Computed values

We ran G₀W₀@r2SCAN on SnTa2Se4 (space group Imm2) and found that its band narrowing at E_F from r2SCAN to G0W0 is 0.00 %, its G0W0 occupied bandwidth (r2SCAN starting point) is 8.99 eV and its G_0W_0(r²SCAN) QP spectral weight Z at the Fermi energy is 0.678.
When TlSn2Se3 (space group Immm) is calculated with G₀W₀@r2SCAN, the band narrowing at E_F from r2SCAN to G0W0 is 0.00 %, the G0W0 occupied bandwidth (r2SCAN starting point) is 8.02 eV and the G_0W_0(r²SCAN) QP spectral weight Z at the Fermi energy is 0.73.